Calculated properties

HSE06 on r2SCAN geometries predicts that an O atom (bonded to 1 In, 1 Ga and 1 Zn; 3.84 Å from the defect) at interstitial H (charge -1; as H on metal; nearest metals In at 1.8 Å, Zn at 2.0 Å, Zn at 2.4 Å, Zn at 2.5 Å and In at 3.2 Å) in low-density amorphous InGaZnO4 (5.24 g/cm³) (remark: such values missed their lab check; a learned potential made the glass; usually not the lowest form at this charge) has a ¹⁷O quadrupolar coupling constant C_Q of 4.97 MHz. HSE06 on r2SCAN geometries predicts that an O atom (bonded to 1 In, 1 Ga and 2 Zn at 1.92 to 2.15 Å) in a-InGaZnO (In:Ga:Zn = 5:1:6) (defect-free quenched configuration #2) (remark: such values missed their lab check; a learned potential made the glass) has a ¹⁷O quadrupolar coupling constant C_Q of -2.00 MHz.